Calculated properties

1. TiVMo2 (space group Fm-3m, no. 225), (221) face: r²SCAN surface energy γ 2.7 J/m^2